Computed values

Sn2Pt2Se5S3, 2D sheet / PET-OMAD-S (machine-learned potential) / ΔE_mix vs. isostructural 2D SnPtS4 and 2D SnPtSe4: 13.70 meV atom⁻¹
Sn2Pt2Se3S5, 2D sheet / HSEsol (remark: doubtful: it includes the strain energy of another functional's geometry) / ΔE_mix vs. isostructural 2D SnPtS4 and 2D SnPtSe4: 17.25 meV atom⁻¹
SnPtSeS3, 2D sheet / MACE-MPA-0 (machine-learned potential) / ΔE_mix vs. isostructural 2D SnPtS4 and 2D SnPtSe4: 9.927 meV atom⁻¹